Simulation summary

Q: What does r2SCAN give for La5YP2As4 (space group C2/m)?
A: The density is 5.600 g/cm^3, the nearest-neighbor distance averaged over all atoms is 3.002 Å, the a-axis lattice constant is 7.467 Å, the b is 12.93 Å, the lattice parameter c is 7.465 Å and the β (conventional cell) is 109.6 deg.

Task: estimate the r2SCAN result for Al3 Ga5 P2 Sb6 (space group Pm).
Answer: density 4.727 g/cm^3, nearest-neighbor distance averaged over all atoms 2.544 Å, a-axis lattice constant 7.323 Å, b 4.233 Å, lattice parameter c 14.06 Å and β (conventional cell) 100.0 deg